{"compound": "YGa3O6 (yttrium gallium oxide)", "space_group": "R3, No. 146", "system": "ε_biax = -3% in the (0001) plane", "method": "r²SCAN+D3(BJ)-ATM", "me* [m_e]": 0.32}
{"compound": "Na2TlAlCl6 (sodium thallium aluminum chloride)", "space_group": "P4/mmm, No. 123", "method": "PET-MAD-S 1.6 (machine-learned potential)", "frequency of the lowest Γ-point optical mode (negative values denote imaginary frequencies) [cm⁻¹]": -304.8}
{"compound": "ordered Hf0.75Ti0.25B", "space_group": "Cmmm, No. 65", "method": "SevenNet-l3i5 (machine-learned potential)", "V/N [Å^3/atom]": 13}
{"compound": "MnBa2TeO6", "space_group": "I4/mmm, No. 139", "method": "PBE+U", "E_f [eV atom⁻¹]": -2.5}